First-principles data

Formula; Symmetry; Case; Functional; Result
Mg3ScGaO6; R3m; -; DFT-PBEsol; "hole effective mass (harmonic mean over directions) 1.224 m_0; modulus of rigidity (Hill average) 58.46 GPa; Hill-averaged Young's modulus 154.9 GPa; C11 233.7 GPa; C12 122.1 GPa"
Ta4CP2N; P-3m1; on the lattice of V4CP2N; DFT-HSE06; DOS within ~0.2 eV of E_F 0.315 states/eV per atom